Simulation summary

DFT-r2SCAN run on Co2H6Th [#191] finished: highest magnetic moment on any atom = 0.87 μ_B, μ_0M_s = 0.00 T, magnitude of the spin polarisation of the Fermi-level density of states = 0.00 %, min(E_non-FM) − EFM = -19 meV per magnetic atom
r2SCANh run on FeK3O3 [#12] finished: highest magnetic moment on any atom = 3.63 μ_B, μ_0M_s = 0.00 T, min(E_non-FM) − EFM = -59 meV per magnetic atom